crystal; space group; functional; maximum magnetic moment on an individual atom [μB]; magnetic polarization J [T]; magnitude of the spin polarization at the Fermi level [%]; energy gain of the FM state over the most stable alternative spin configuration [meV per magnetic atom]
tetragonal Ni5Pd4; I4/mmm, #139; r2SCAN meta-GGA; 0.98; 0.56; 78; 63